{"compound": "bare C54-TiSi2(001) surface relative to amorphous SiO2 (OH density 4.1 nm⁻²)", "system": "initial uptake of tricarbonyl(trimethylenemethane)ruthenium after the inhibitor butylphosphonic acid (100 Pa; a layer with a one-molecule gap in each cell wherever it stays), precursor at 10 Pa", "method": "transition-state theory on optB88-vdW//r2SCAN+rVV10 (no better than guessing on published processes)", "remark": "r2SCAN+rVV10 missed its lab check on sticking probabilities; first steps on ideal surfaces, not a film's selectivity; one patch of a glass that a learned potential made; the reference surface relaxed to a lower form; the slab has a lower form; this approach missed its lab check on selectivity; uptake on SiO2 may be too high; uptake on TiSi2(001) is rough", "log₁₀ of the uptake selectivity ratio, TiSi2(001) over SiO2, at 150 °C": -2.3, "log₁₀ of the uptake selectivity ratio, TiSi2(001) over SiO2, at 250 °C": -1.9}